Task: estimate the SevenNet-l3i5 (machine-learned potential) result for Zr2SO3 [Pmn21].
Answer: bulk modulus B 160 GPa